Simulation summary

Formula  Functional  Remark  Standard deviation over samples of the long-range migration barrier from the deepest site, charge +1 [eV]
interstitial hydrogen in amorphous tin zinc oxide (Sn:Zn = 1:1)  HSE06  a learned potential made the glass; the activation energy is too high, to judge by measurements on In-Ga-Zn oxides  0.12
H interstitial in amorphous InGaZnO4  HSE06  a learned potential made the glass; the activation energy is too high, to judge by measurements  0.18